{"formula": "the reaction CoH(PF3)4* → Co(PF3)4* + H* on Co/Si-terminated CoSi(100)", "xc": "optB88-vdW//rev-vdW-DF2", "remark": "this method puts whole depositions too far uphill", "reaction energy for separately adsorbed reactants and products [eV]": -0.12}
{"formula": "Al3Sc(111)/O-terminated α-quartz SiO2(0001) coincidence interface with P substituted on Al sites", "case": "substituting on the most open Al site, one solute atom per 0.87 nm², matched at 3:4 surface cells, rotated by 30°, SiO2 strained by 1.7% and 1.7%", "xc": "r²SCAN", "remark": "not checked against measurements; an idealized interface, with no sites tried inside the SiO2; the partner has distorted; a lower structure may exist; the solute relaxes over 1 Å off that site", "energy of the segregated solute minus that of the solute on a substitutional site in bulk Al3Sc [eV]": -1.16}